Calculated properties

Q: What does r2SCAN+rVV10 give for oxygen vacancy near the a-SiO2/a-InGaZnO4 interface (model 2) (5.4 Å into the amorphous SiO2 from interface 1, total charge 0, reaction: Si-Si + H2S → Si-SH + H-Si) (remark: one path at one site in one model; an end point may not be fully relaxed; more than one step, with one saddle converged; not checked against measurements)?
A: The relative energy of the transition state (zero: separated neutral site and H2S gas molecule) is 1.82 eV.